{"formula": "(101) surface of α-cristobalite SiO2 with a single-silanol density of 4.9 nm⁻²", "case": "C atom (in CH2Zn; bonded to 2 H and Zn) of the adsorbed product of the step O-ZnMe* + H → O-Zn(CH2)* + H2 (earlier: ZnMe2 binds at O-H and loses Me as CH4), surface coverage 0.61 nm⁻²", "xc": "r2SCAN on r2SCAN+rVV10 geometries", "remark": "the product may have lower forms; less sure, as electrons probably drifted into a level that the hole pulls down", "Bader atomic charge q(C) in the core-hole final state, hole charge counted [e]": -0.89, "local spin magnetic moment on C in the core-hole state [Bohr magnetons]": 0.59, "extra electrons in the adsorbate's Bader volumes with the core hole relative to the ground state (overestimate of charge transfer)": 0.25}
{"formula": "TaN (tantalum nitride)", "sg": "No. 189", "case": "C diffusing interstitially, kick-out ground state C_N, highest-energy saddle point along [001], 1 N nearest neighbours, N host atoms displaced from lattice positions", "xc": "DFT (r2SCAN)", "Bader charge on C [e]": -0.69, "C Bader volume [Å³]": 8.1}
{"formula": "2H-MoS2", "sg": "P63/mmc", "case": "C on S's site next to W on Mo's site, 2H polytype, at the measured lattice, charge 0, atom: C with 1 W at 2.02 Å, 2 Mo at 2.02 Å and 1 S at 2.55 Å, part of the defect", "xc": "DFT (r2SCAN)", "ground-state Bader charge of C [e]": -0.90}
{"formula": "OH-terminated m-ZrO2(-111) (4.5 bridging OH nm⁻²)", "case": "C atom (in C12H10Co2O6; bonded to O and Co; one of 5 alike) of reacted dicobalt hexacarbonyl tert-butylacetylene (rearranged), surface coverage 0.75 nm⁻²", "xc": "r2SCAN on r2SCAN+rVV10 geometries", "remark": "other products may be lower; less sure, as electrons probably drifted into a level that the hole pulls down", "Bader atomic charge q(C) in the core-hole final state, hole charge counted [e]": 0.32, "extra electrons in the adsorbate's Bader volumes with the core hole relative to the ground state (overestimate of charge transfer)": 0.15}
{"formula": "bare β-Si3N4(10-10)", "case": "C atom (bonded to 3 H and C) of intact adsorbed acetic acid, coverage 0.76 per nm²", "xc": "r2SCAN on r2SCAN+rVV10 geometries", "remark": "at best metastable, as a reacted form is lower; a bond of the surface opens", "ground-state Bader charge of C [e]": 0.07, "Bader atomic charge q(C) in the core-hole final state, hole charge counted [e]": -1.12, "extra electrons in the adsorbate's Bader volumes with the core hole relative to the ground state (overestimate of charge transfer)": 0.17}
{"formula": "bare Al(111)", "case": "C atom (in C5H7CuO2; bonded to O and 2 C; one of 2 alike) of the adsorbed product of the step Cu(acac)2 → Cu(acac)* + acac*, coverage 0.91 per nm²", "xc": "r2SCAN on r2SCAN+rVV10 geometries", "remark": "the product may have lower forms", "ground-state Bader charge of C [e]": 0.82, "initial-state C 1s CLS range over like atoms (max − min) [eV]": 0.11}
{"formula": "pristine (010) facet of β-phase Ga2O3", "case": "C atom (in CH3; bonded to 3 H, and to Ga of the surface) of reacted AlMe3 (split into C2H6Al (on Ga and O) and CH3 (on Ga)), surface coverage 0.73 nm⁻²", "xc": "r2SCAN on r2SCAN+rVV10 geometries", "remark": "the surface is metastable, as it has a lower form; other products may be lower", "ground-state Bader charge of C [e]": -0.45, "Bader atomic charge q(C) in the core-hole final state, hole charge counted [e]": -1.25, "extra electrons in the adsorbate's Bader volumes with the core hole relative to the ground state (overestimate of charge transfer)": 0.39}
{"formula": "bare Si(100), with buckled dimers (p(2×2))", "case": "C atom (bonded to 3 H and C) of intact adsorbed Pt(MeCp)Me3, coverage 0.85 per nm²", "xc": "r2SCAN on r2SCAN+rVV10 geometries", "remark": "partly dissociated, with a bond stretched by over 18%; at best metastable, as a reacted form is lower", "ground-state Bader charge of C [e]": 0.02, "extra electrons in the adsorbate's Bader volumes with the core hole relative to the ground state (overestimate of charge transfer)": 0.21}
{"formula": "clean (100)-oriented TiN surface", "case": "C atom (in C9H21O3Ti; bonded to 3 H and C; one of 6 alike) of the adsorbed product of the step Ti(OiPr)4 → Ti(OiPr)3* + OiPr*, surface coverage 0.86 nm⁻²", "xc": "r2SCAN on r2SCAN+rVV10 geometries", "remark": "not fully relaxed in its magnetic state; the product may have lower forms; the hole is probably overscreened in this small cell", "Bader atomic charge q(C) in the core-hole final state, hole charge counted [e]": -1.14, "extra electrons in the adsorbate's Bader volumes with the core hole relative to the ground state (overestimate of charge transfer)": 0.68}
{"formula": "HfO2(001) (monoclinic, fluorinated, bridging F: 7.6 nm⁻²)", "case": "C atom (bonded to 3 H and N; one of 6 alike) of intact adsorbed HfCp(NMe2)3, surface coverage 0.95 nm⁻²", "xc": "r2SCAN on r2SCAN+rVV10 geometries", "remark": "one of several forms of this termination; the surface is metastable, as it has a lower form", "ground-state Bader charge of C [e]": 0.33, "Bader atomic charge q(C) in the core-hole final state, hole charge counted [e]": -0.77, "extra electrons in the adsorbate's Bader volumes with the core hole relative to the ground state (overestimate of charge transfer)": 0.14, "initial-state C 1s CLS range over like atoms (max − min) [eV]": 0.31}
{"formula": "adsorbate-free Pt (111) facet", "case": "C atom (in C2H5; bonded to 3 H and C; one of 2 alike) of reacted GaEt3 (split into C2H5Ga (on Pt) and 2 × C2H5 (on Pt)), surface coverage 0.94 nm⁻²", "xc": "r2SCAN on r2SCAN+rVV10 geometries", "remark": "other products may be lower", "ground-state Bader charge of C [e]": -0.01, "Bader atomic charge q(C) in the core-hole final state, hole charge counted [e]": -1.12, "extra electrons in the adsorbate's Bader volumes with the core hole relative to the ground state (overestimate of charge transfer)": 0.55}
{"formula": "hydroxyl-covered (0001) face of alpha-Al2O3 bearing 15.3 bridged OH groups per square nanometre", "case": "C atom (bonded to 3 H and C; one of 4 alike) of intact adsorbed Ti(OEt)4, surface coverage 0.73 nm⁻²", "xc": "r2SCAN on r2SCAN+rVV10 geometries", "ground-state Bader charge of C [e]": -0.02, "Bader atomic charge q(C) in the core-hole final state, hole charge counted [e]": -1.10, "extra electrons in the adsorbate's Bader volumes with the core hole relative to the ground state (overestimate of charge transfer)": 0.08, "initial-state C 1s CLS range over like atoms (max − min) [eV]": 0.43}
{"formula": "clean C54-TiSi2(001) slab", "case": "C atom (bonded to 3 H and Si; one of 3 alike) of intact adsorbed SiMe3(OMe), surface coverage 0.64 nm⁻²", "xc": "r2SCAN on r2SCAN+rVV10 geometries", "remark": "the thin slab distorts; the surface is metastable, as it has a lower form; at best metastable, as a reacted form is lower; a bond of the surface opens", "ground-state Bader charge of C [e]": -0.76, "initial-state C 1s CLS range over like atoms (max − min) [eV]": 0.11}
{"formula": "partially F-terminated AlN(0001) (three F to every four top Al atoms)", "case": "C atom (bonded to 3 H and N; C-N 1.51 Å) of intact adsorbed SiMe3(NMe2), surface coverage 1.00 nm⁻²", "xc": "r2SCAN on r2SCAN+rVV10 geometries", "remark": "the slab has an unscreened polarization field; a bond of the surface opens", "ground-state Bader charge of C [e]": 0.16, "Bader atomic charge q(C) in the core-hole final state, hole charge counted [e]": -0.85, "extra electrons in the adsorbate's Bader volumes with the core hole relative to the ground state (overestimate of charge transfer)": 0.13}
{"formula": "4H-silicon carbide", "case": "Sc-for-Si substitution neighboring a C-on-Si antisite defect, 4H polytype, charge -1, on the Si site with 4 C at 1.88 to 1.89 Å, atom: C with 4 C at 1.60 to 1.71 Å, part of the defect", "xc": "DFT (r2SCAN)", "ground-state Bader charge of C [e]": 0.09}
{"formula": "Si0.5Ge0.5(100)-(2×1) with the dangling bond of every dimer atom saturated by one H", "case": "C atom (in CH3Zn; bonded to 3 H and Zn) of reacted ZnMe2 (split into CH3Zn (on Ge) and CH3 (on Si)), surface coverage 0.82 nm⁻²", "xc": "r2SCAN on r2SCAN+rVV10 geometries", "remark": "one random arrangement of the alloy; other products may be lower; a charge-transfer final state, so the main line may lie higher", "Bader atomic charge q(C) in the core-hole final state, hole charge counted [e]": -1.18, "extra electrons in the adsorbate's Bader volumes with the core hole relative to the ground state (overestimate of charge transfer)": 0.43}
{"formula": "hydroxylated hexagonal La2O3(0001), with 10.0 OH per nm²", "case": "C atom (in C4H13N2OZr; bonded to 3 H and N; one of 4 alike) of the adsorbed product of the step O-Zr(NMe2)3* + H2O → O-Zr(NMe2)2(OH)* + HNMe2 (earlier: Zr(NMe2)4 binds at O-H and loses NMe2 as HNMe2), coverage 0.83 per nm²", "xc": "r2SCAN on r2SCAN+rVV10 geometries", "remark": "one of several forms of this termination; the surface is metastable, as it has a lower form; the product may have lower forms", "ground-state Bader charge of C [e]": 0.37, "initial-state C 1s CLS range over like atoms (max − min) [eV]": 0.28}
{"formula": "(111)-oriented bixbyite In2O3 with a bare surface", "case": "C atom (bonded to 3 H and Si; C-Si 1.88 Å; one of 2 alike) of intact adsorbed SiMe3(NMe2), surface coverage 0.56 nm⁻²", "xc": "r2SCAN on r2SCAN+rVV10 geometries", "ground-state Bader charge of C [e]": -0.75, "Bader atomic charge q(C) in the core-hole final state, hole charge counted [e]": -1.36, "extra electrons in the adsorbate's Bader volumes with the core hole relative to the ground state (overestimate of charge transfer)": 0.12, "initial-state C 1s CLS range over like atoms (max − min) [eV]": 0.30}
{"formula": "clean (10-10)-oriented GaN surface", "case": "C atom (bonded to H, 2 C and Ru; C-C 1.42 to 1.43 Å, C-Ru 2.13 Å; one of 7 alike) of intact adsorbed RuCp2, surface coverage 1.01 nm⁻²", "xc": "r2SCAN on r2SCAN+rVV10 geometries", "remark": "partly dissociated, with a bond stretched by over 18%", "ground-state Bader charge of C [e]": -0.13, "Bader atomic charge q(C) in the core-hole final state, hole charge counted [e]": -1.20, "extra electrons in the adsorbate's Bader volumes with the core hole relative to the ground state (overestimate of charge transfer)": 0.31, "initial-state C 1s CLS range over like atoms (max − min) [eV]": 0.29}
{"formula": "Ru(0001) fully covered with fcc-site H", "case": "C atom (in a molecule with no bond to the surface; bonded to 3 H and Si; one of 3 alike) of intact adsorbed SiMe3(NEt2), surface coverage 0.99 nm⁻²", "xc": "r2SCAN on r2SCAN+rVV10 geometries", "remark": "at best metastable, as a reacted form is lower", "ground-state Bader charge of C [e]": -0.74, "initial-state C 1s CLS range over like atoms (max − min) [eV]": 0.11}
{"formula": "adsorbate-free Cu (111) facet", "case": "C atom (in CH3; bonded to 3 H, and to Cu of the surface) of the adsorbed product of the step AlMe* → Al* + Me* (earlier: AlMe3 monomer dissociates at its bond to Me, then the fragment gives Me to the face), surface coverage 1.14 nm⁻²", "xc": "r2SCAN on r2SCAN+rVV10 geometries", "remark": "the product may have lower forms", "ground-state Bader charge of C [e]": -0.30, "Bader atomic charge q(C) in the core-hole final state, hole charge counted [e]": -1.15, "extra electrons in the adsorbate's Bader volumes with the core hole relative to the ground state (overestimate of charge transfer)": 0.73}
{"formula": "(2×1)-reconstructed Ge(100) surface with one Ge–OH and one Ge–H per dimer, all Ge–OH on the same side of the row", "case": "C atom (in C2H5; bonded to 2 H and C, and to Ge of the surface) of reacted ZnEt2 (split into C2H6OZn (with OH from the slab, on O) and C2H5 (on Ge)), surface coverage 0.78 nm⁻²", "xc": "r2SCAN on r2SCAN+rVV10 geometries", "remark": "other products may be lower", "ground-state Bader charge of C [e]": -0.31, "Bader atomic charge q(C) in the core-hole final state, hole charge counted [e]": -1.19, "extra electrons in the adsorbate's Bader volumes with the core hole relative to the ground state (overestimate of charge transfer)": 0.48}
{"formula": "adsorbate-free Ir (111) facet", "case": "C atom (in C3NiO3; bonded to O and Ni) of the adsorbed product of the step Ni(CO)4 → Ni(CO)3* + CO*, surface coverage 0.98 nm⁻²", "xc": "r2SCAN on r2SCAN+rVV10 geometries", "remark": "the product may have lower forms", "ground-state Bader charge of C [e]": 1.02, "Bader atomic charge q(C) in the core-hole final state, hole charge counted [e]": 0.40, "extra electrons in the adsorbate's Bader volumes with the core hole relative to the ground state (overestimate of charge transfer)": 0.95}
{"formula": "clean (110)-oriented In0.5Ga0.5As surface", "case": "C atom (bonded to O and 2 C; one of 2 alike) of intact adsorbed acetylacetone (enol), surface coverage 0.69 nm⁻²", "xc": "r2SCAN on r2SCAN+rVV10 geometries", "remark": "the alloy is an ordered stand-in; less sure, as electrons probably drifted into a level that the hole pulls down", "Bader atomic charge q(C) in the core-hole final state, hole charge counted [e]": -0.51, "extra electrons in the adsorbate's Bader volumes with the core hole relative to the ground state (overestimate of charge transfer)": 0.66}